{"compound": "TaCrPt6", "space_group": "P-6m2", "method": "HISS", "calculated band gap [eV]": 0.0}